PBE+D3(BJ) run on WZrS2Se2 (#156) finished: mean density of states in a window of roughly ±0.4 eV centred on EF = 0.243 states/eV per atom
revTPSS run on Si3GeSn2 (P3m1) finished: mean density of states in a window of roughly ±0.4 eV centred on EF = 0.096 states/eV per atom
DFT (PBE) run on Ir6YLuC4 (#191) finished: mean density of states in a window of roughly ±0.4 eV centred on EF = 0.477 states/eV per atom
DFT (PBEsol) run on WIrO5 (#38), neutral Li(i), 28 atoms/cell finished: mean density of states in a window of roughly ±0.4 eV centred on EF = 0.280 states/eV per atom
DFT (r2SCAN) run on ZrTiSi2 (Pmn21), Ge substituting for Si (next to 2 Si, 3 Ti and 4 Zr), 1 in 16 finished: mean density of states in a window of roughly ±0.4 eV centred on EF = 0.339 states/eV per atom
DFT (PBE) run on AuPdPtNi (#8) (remark: doubtful: the average over energy may be far from the value at the Fermi level itself, and can even change the other way) finished: mean density of states in a window of roughly ±0.4 eV centred on EF = 1.282 states/eV per atom, spin polarisation of the electronic states near the Fermi level = -46.08 %
DFT (PBE) run on Heusler InCu2Lu (#225), Ag(Cu), 12.5% Ag substitution finished: mean density of states in a window of roughly ±0.4 eV centred on EF = 0.365 states/eV per atom
DFT-LDA run on WV3C4 (#221), B(C) (next to 6 V), 25% B substitution finished: mean density of states in a window of roughly ±0.4 eV centred on EF = 0.527 states/eV per atom
DFT (PBE) run on Ta2WMoN4 (P-6m2), neutral Ta-on-W antisite, 32-atom cell finished: mean density of states in a window of roughly ±0.4 eV centred on EF = 0.313 states/eV per atom
DFT (PBE) run on Ni2Pt3CoFe2 (#160) finished: mean density of states in a window of roughly ±0.4 eV centred on EF = 1.103 states/eV per atom, spin polarisation of the electronic states near the Fermi level = -53.02 %, maximum site-projected spin moment = 2.847 μ_B
DFT (r2SCAN) run on WNb (#65), neutral O(i), 32 atoms/cell finished: mean density of states in a window of roughly ±0.4 eV centred on EF = 0.574 states/eV per atom
DFT (PBEsol) run on ScTe (P63/mmc), Zr substituting for Sc, 25% Zr finished: mean density of states in a window of roughly ±0.4 eV centred on EF = 0.648 states/eV per atom
DFT (PBE) run on Mo5W3N8 (#8) finished: mean density of states in a window of roughly ±0.4 eV centred on EF = 0.400 states/eV per atom
DFT (PBEsol) run on NbTaN (#157), O(N) (site 1 of 2), 1/9 substitution finished: mean density of states in a window of roughly ±0.4 eV centred on EF = 0.445 states/eV per atom
DFT (PBEsol) run on Ti2Hf2C3N (#160), B(C) (site 2 of 3), 8.33% B substitution finished: mean density of states in a window of roughly ±0.4 eV centred on EF = 0.198 states/eV per atom
DFT (r2SCAN) run on Nb2GeSe (#44) finished: mean density of states in a window of roughly ±0.4 eV centred on EF = 0.267 states/eV per atom